First-principles data

Compound & System & Theory & Remark & Log10 of the uptake rate on Ru(0001) over that on SiO2 (150 °C) \\
\hline
bare Ru(0001) versus amorphous SiO2 with 4.1 OH per nm² & initial uptake of tetrakis(dimethylamido)titanium after the inhibitor acetic acid (100 Pa; a layer with a one-molecule gap in each cell wherever it stays), precursor at 10 Pa & transition-state theory on optB88-vdW//r²SCAN+rVV10 (no better than guessing on published processes) & r2SCAN+rVV10 missed its lab check on sticking probabilities; first steps on ideal surfaces, not a film's selectivity; one patch of a glass that a learned potential made; the slab has a lower form; this approach missed its lab check on selectivity; uptake on Ru(0001) is rough; uptake on SiO2 is rough & -17.2 \\